underdense amorphous InGaZnO4 of density 5.53 g/cm³, metal atom (of those within 4 Å) whose 1s level changes most at an O vacancy (charge +2) / LAK ΔSCF on r²SCAN geometries (remark: not checked against measurements; a learned potential made the glass; without the cell's charged background, about 0.2 eV higher per unit of positive charge; some sites include a lasting rearrangement of the glass) / mean Zn 2p core-level binding-energy shift over the 3 sites bonded to 4 O (relative to the Zn mean in the defect-free film): 0.31 eV
gaseous CoCp(CO)(NMe3), name: carbonyl(cyclopentadienyl)(trimethylamine)cobalt / ωB97M-V without VV10//ωB97X-D3(BJ) (remark: not checked against measurements; a ground state's spin is unsure) / static electronic polarizability (αxx + αyy + αzz)/3: 21.3 Å3
clean Ag(111), ordered monolayer of the alkyne C10H18 (R-C≡CH → RCC* + ½ H2, R = octyl), 3.97 molecules per square nanometre, with 2 in the computational cell / BEEF-vdW on rev-vdW-DF2 geometries (remark: not checked against measurements) / reaction energy per molecule relative to the uncoated surface and gas-phase molecules (negative = favorable): -0.12 eV / WF of the uncoated surface: 4.67 eV
diamond cubic silicon, substitutional B atom neighboring a substitutional Pt atom, most stable geometry for each charge state / HSE06 / trace of the relaxation volume tensor for q = -1, EF at the VBM: -22.0 Å3 / charge-state -1 relaxation volume, Fermi level pinned to the conduction band edge: -19.2 Å3 / slope of defect formation energy vs. (001) biaxial tensile strain, charge state -1, Fermi level at VBM: 169 meV/% / dE_f/dε for uniaxial stress ∥ [110] (ε > 0 in tension, q = -1, EF = E_VBM, min. over orientations): 27 meV/% / formation energy change per unit tensile strain under [110] uniaxial stress, highest value over orientations, q = -1, EF at the valence band maximum: 131 meV/%
BaSnO3 (space group Pm-3m), cubic perovskite structure / PBEsol / lattice parameter a: 4.122 angstrom [experiment: a = 4.117 Å (cubic)]
bare Ru(0001), band of the rock of CH3 bonded to Ru and Si (the 3rd highest in wavenumber of 3 such; 2 modes per cell) at the reacting site before the step SiMe3* → SiMe2* + Me* (earlier: SiMe3(NMe2) dissociates at its bond to NMe2), 1.0 nm² cell / rev-vdW-DF2 (remark: not checked against measurements) / out-of-plane IR intensity per cell: 0.2 km/mol
rutile stannic oxide (space group P4_2/mnm), Hg substituting for Sn, charge +1, spin 1/2, about C2h symmetry, nucleus: O with 2 Sn at 2.03 to 2.04 Å and 1 Hg at 2.21 Å, with the most spin, mean of 2 alike / PBEsol on HSE06 geometries / a_iso(¹⁷O): -41.2 MHz / anisotropic ¹⁷O hyperfine coupling constant b (A∥ = a + 2b): -41.3 MHz / ¹⁷O nuclear quadrupole coupling e²Qq/h: 8.41 MHz / spin density integrated over the atom's Voronoi cell: 0.263 electrons
shorted capacitor of polar (Pca21) Hf0.5Zr0.5O2 (001) on Ti-ended TiN(111) and under Mo(110), 8 cation planes thick, ordered alloy, rock-salt TiN and bcc Mo strained to fit the film, abrupt single-domain model, polarization counted from cubic fluorite, polarized away from the top interface / TASK on r²SCAN+rVV10 geometries (remark: not checked against measurements; the film became distorted at an interface) / out-of-plane electric field Ez inside the film (negative if antiparallel to P): -7.1 MV/cm
ferroelectric Pca2_1 Hf0.5Zr0.5O2(001) film sandwiched between Ti-terminated TiN(111) electrodes under short-circuit conditions, 8 cation planes thick, ordered alloy, at +1% biaxial strain, rock-salt TiN strained to fit the film, abrupt single-domain model, polarization counted from cubic fluorite / r²SCAN+rVV10 (remark: not checked against measurements) / zero-field surface-normal polarization of the local structure at mid-thickness (cubic fluorite taken as P = 0): 48.9 μC/cm² / electric displacement field at the center of the film: 48.6 μC/cm² / out-of-plane strain ε33 at the film's midplane (reference: bulk at the same in-plane lattice): 0.0 % / avg. out-of-plane polar cation–anion offset (bulk): 0.28 angstrom
amorphous MgAl2O4, one Ne atom, at one cell's lowest site, centred 2.65 Å from the nearest atom of the undisturbed glass, closest contact Ne to O 2.70 Å / rev-vdW-DF2 on r²SCAN+rVV10 geometries (remark: not checked against measurements; a learned potential made the glass) / solution energy (relative to the free gas, negative if bound): 0.11 eV
amorphous In2O3 (a-In2O3), O atom (bonded to 3 In; 3.32 Å from the defect) at an O vacancy with one H 3.3 Å away (charge -1; as H on metal; the missing O was bonded to 3 In; the metals nearest to the vacant site are In at 1.4 Å, In at 1.9 Å, In at 2.3 Å, In at 3.1 Å and In at 3.8 Å) / HSE06 on r²SCAN geometries (remark: such values missed their lab check; a learned potential made the glass; metals trap two of the electrons, and in HSE06 such forms are almost never as stable as charge +1) / ¹⁷O C_Q: 4.61 MHz
reaction of Si(OCH3)3(OH) with H2O to form Si(OCH3)2(OH)2 and CH3OH in the gas phase / CCSD(T)//ωB97X-D3(BJ) / ΔrH(298 K): 4.3 kJ/mol